Calculated properties

Crystal; Symmetry; System; Functional; Result
wurtzite gallium phosphide; P63mc, no. 186; temperature: 900, bands: hse06, carriers: electrons, doping: 19; AMSET without the carriers' screening of phonons (r²SCAN's bands fitted to HSE06's, with spin-orbit coupling); "S (AMSET, n_e = 10¹⁹ cm⁻³, T = 900 K) -532 uV/K; (S²σ)_max (n-type, T = 900 K, AMSET) 132.6 μW/(cm K²); maximum n-type power factor along the best axis at 900 K (AMSET) 158.7 μW/(cm K²); n-type power factor anisotropy at 900 K (AMSET, best-axis peak over worst-axis value at the same doping) 2.0; peak n-type ZT at 900 K with an assumed lattice thermal conductivity 3.50"
triclinic CuAu3O6; P1, no. 1; temperature: 900, bands: hse06, carriers: electrons, doping: 19; AMSET without the carriers' screening of phonons (r²SCAN's bands fitted to HSE06's, with spin-orbit coupling); "S (AMSET, n_e = 10¹⁹ cm⁻³, T = 900 K) -542 uV/K; (S²σ)_max (n-type, T = 900 K, AMSET) 7.2 μW/(cm K²); maximum n-type power factor along the best axis at 900 K (AMSET) 15.2 μW/(cm K²); n-type power factor anisotropy at 900 K (AMSET, best-axis peak over worst-axis value at the same doping) 10.6; peak n-type ZT at 900 K with an assumed lattice thermal conductivity 0.58"
tetragonal Nb2Co2InBi; I-42d, no. 122; temperature: 900, bands: hse06, carriers: electrons, doping: 19; AMSET without the carriers' screening of phonons (r²SCAN's bands fitted to HSE06's, with spin-orbit coupling); "S (AMSET, n_e = 10¹⁹ cm⁻³, T = 900 K) -527 uV/K; (S²σ)_max (n-type, T = 900 K, AMSET) 56.8 μW/(cm K²); maximum n-type power factor along the best axis at 900 K (AMSET) 68.5 μW/(cm K²); n-type power factor anisotropy at 900 K (AMSET, best-axis peak over worst-axis value at the same doping) 2.0; peak n-type ZT at 900 K with an assumed lattice thermal conductivity 2.00"
cubic Au3NbTe4; P-43m, no. 215; temperature: 900, bands: hse06, carriers: electrons, doping: 19; AMSET without the carriers' screening of phonons (r²SCAN's bands fitted to HSE06's, with spin-orbit coupling); "S (AMSET, n_e = 10¹⁹ cm⁻³, T = 900 K) -626 uV/K; (S²σ)_max (n-type, T = 900 K, AMSET) 26.9 μW/(cm K²); maximum n-type power factor along the best axis at 900 K (AMSET) 26.9 μW/(cm K²); n-type power factor anisotropy at 900 K (AMSET, best-axis peak over worst-axis value at the same doping) 1.0; peak n-type ZT at 900 K with an assumed lattice thermal conductivity 1.64"
rhombohedral Sr2SbI; R-3m, no. 166; temperature: 900, bands: hse06, carriers: electrons, doping: 19; AMSET without the carriers' screening of phonons (r²SCAN's bands fitted to HSE06's, with spin-orbit coupling); "S (AMSET, n_e = 10¹⁹ cm⁻³, T = 900 K) -443 uV/K; (S²σ)_max (n-type, T = 900 K, AMSET) 13.4 μW/(cm K²); maximum n-type power factor along the best axis at 900 K (AMSET) 14.0 μW/(cm K²); n-type power factor anisotropy at 900 K (AMSET, best-axis peak over worst-axis value at the same doping) 1.1; peak n-type ZT at 900 K with an assumed lattice thermal conductivity 0.69"
tetragonal Ag2ZnO2; P41212, no. 92; temperature: 900, bands: hse06, carriers: electrons, doping: 19; AMSET without the carriers' screening of phonons (r²SCAN's bands fitted to HSE06's, with spin-orbit coupling); "S (AMSET, n_e = 10¹⁹ cm⁻³, T = 900 K) -349 uV/K; (S²σ)_max (n-type, T = 900 K, AMSET) 6.9 μW/(cm K²); maximum n-type power factor along the best axis at 900 K (AMSET) 8.6 μW/(cm K²); n-type power factor anisotropy at 900 K (AMSET, best-axis peak over worst-axis value at the same doping) 1.4; peak n-type ZT at 900 K with an assumed lattice thermal conductivity 0.43"
AcAs; Fm-3m; temperature: 900, bands: hse06, carriers: electrons, doping: 19; AMSET without the carriers' screening of phonons (r²SCAN's bands fitted to HSE06's, with spin-orbit coupling); "S (AMSET, n_e = 10¹⁹ cm⁻³, T = 900 K) -164 uV/K; (S²σ)_max (n-type, T = 900 K, AMSET) 23.4 μW/(cm K²); maximum n-type power factor along the best axis at 900 K (AMSET) 23.4 μW/(cm K²); n-type power factor anisotropy at 900 K (AMSET, best-axis peak over worst-axis value at the same doping) 1.0; peak n-type ZT at 900 K with an assumed lattice thermal conductivity 0.80"
monoclinic Cs4CdGa12Sb6P4; Cm, no. 8; -; AMSET without the carriers' screening of phonons (r²SCAN's bands fitted to HSE06's, with spin-orbit coupling); "S (AMSET, n_e = 10¹⁹ cm⁻³, T = 900 K) -453 uV/K; intrinsic electron–polar-phonon scattering rate at 900 K 51.9 per ps"
tetragonal BaPd2O3; I41/amd, no. 141; temperature: 900, bands: hse06, carriers: electrons, doping: 19; AMSET without the carriers' screening of phonons (r²SCAN's bands fitted to HSE06's, with spin-orbit coupling); "S (AMSET, n_e = 10¹⁹ cm⁻³, T = 900 K) -566 uV/K; (S²σ)_max (n-type, T = 900 K, AMSET) 6.6 μW/(cm K²); maximum n-type power factor along the best axis at 900 K (AMSET) 9.3 μW/(cm K²); n-type power factor anisotropy at 900 K (AMSET, best-axis peak over worst-axis value at the same doping) 1.8; peak n-type ZT at 900 K with an assumed lattice thermal conductivity 0.48"
cubic MoSI; F-43m, no. 216; temperature: 900, bands: hse06, carriers: electrons, doping: 19; AMSET without the carriers' screening of phonons (r²SCAN's bands fitted to HSE06's, with spin-orbit coupling); "S (AMSET, n_e = 10¹⁹ cm⁻³, T = 900 K) -470 uV/K; (S²σ)_max (n-type, T = 900 K, AMSET) 23.8 μW/(cm K²); maximum n-type power factor along the best axis at 900 K (AMSET) 23.8 μW/(cm K²); n-type power factor anisotropy at 900 K (AMSET, best-axis peak over worst-axis value at the same doping) 1.0; peak n-type ZT at 900 K with an assumed lattice thermal conductivity 1.49"
monoclinic silicon telluride (Si2Te3); C2/m, no. 12; temperature: 900, bands: hse06, carriers: electrons, doping: 19; AMSET without the carriers' screening of phonons (r²SCAN's bands fitted to HSE06's, with spin-orbit coupling); "S (AMSET, n_e = 10¹⁹ cm⁻³, T = 900 K) -571 uV/K; (S²σ)_max (n-type, T = 900 K, AMSET) 21.0 μW/(cm K²); maximum n-type power factor along the best axis at 900 K (AMSET) 33.6 μW/(cm K²); n-type power factor anisotropy at 900 K (AMSET, best-axis peak over worst-axis value at the same doping) 7.8; peak n-type ZT at 900 K with an assumed lattice thermal conductivity 1.20"
tetragonal CuGa3As2Te2; P-4m2, no. 115; -; AMSET without the carriers' screening of phonons (r²SCAN's bands fitted to HSE06's, with spin-orbit coupling); "S (AMSET, n_e = 10¹⁹ cm⁻³, T = 900 K) -294 uV/K; intrinsic electron–polar-phonon scattering rate at 900 K 26.8 per ps; fraction of electron scattering due to polar phonons in the pure crystal at 900 K 78 %"
BaMg4SnBi2; R-3m; temperature: 900, bands: hse06, carriers: electrons, doping: 19; AMSET without the carriers' screening of phonons (r²SCAN's bands fitted to HSE06's, with spin-orbit coupling); "S (AMSET, n_e = 10¹⁹ cm⁻³, T = 900 K) -259 uV/K; (S²σ)_max (n-type, T = 900 K, AMSET) 37.6 μW/(cm K²); maximum n-type power factor along the best axis at 900 K (AMSET) 50.7 μW/(cm K²); n-type power factor anisotropy at 900 K (AMSET, best-axis peak over worst-axis value at the same doping) 4.5; peak n-type ZT at 900 K with an assumed lattice thermal conductivity 1.31"
KBaBiUO7; Imma; temperature: 900, bands: hse06, carriers: electrons, doping: 19; AMSET without the carriers' screening of phonons (r²SCAN's bands fitted to HSE06's, without spin-orbit coupling); "S (AMSET, n_e = 10¹⁹ cm⁻³, T = 900 K) -579 uV/K; (S²σ)_max (n-type, T = 900 K, AMSET) 2.4 μW/(cm K²); maximum n-type power factor along the best axis at 900 K (AMSET) 6.9 μW/(cm K²); n-type power factor anisotropy at 900 K (AMSET, best-axis peak over worst-axis value at the same doping) 83.7; peak n-type ZT at 900 K with an assumed lattice thermal conductivity 0.20"
KMo2O4; P-1; temperature: 900, bands: hse06, carriers: electrons, doping: 19; AMSET without the carriers' screening of phonons (r²SCAN's bands fitted to HSE06's, with spin-orbit coupling); "S (AMSET, n_e = 10¹⁹ cm⁻³, T = 900 K) -602 uV/K; (S²σ)_max (n-type, T = 900 K, AMSET) 2.6 μW/(cm K²); maximum n-type power factor along the best axis at 900 K (AMSET) 7.0 μW/(cm K²); n-type power factor anisotropy at 900 K (AMSET, best-axis peak over worst-axis value at the same doping) 200.4; peak n-type ZT at 900 K with an assumed lattice thermal conductivity 0.22"
Te5S; C2; temperature: 900, bands: hse06, carriers: electrons, doping: 19; AMSET without the carriers' screening of phonons (r²SCAN's bands fitted to HSE06's, with spin-orbit coupling); "S (AMSET, n_e = 10¹⁹ cm⁻³, T = 900 K) -470 uV/K; (S²σ)_max (n-type, T = 900 K, AMSET) 19.8 μW/(cm K²); maximum n-type power factor along the best axis at 900 K (AMSET) 24.0 μW/(cm K²); n-type power factor anisotropy at 900 K (AMSET, best-axis peak over worst-axis value at the same doping) 1.4; peak n-type ZT at 900 K with an assumed lattice thermal conductivity 1.03"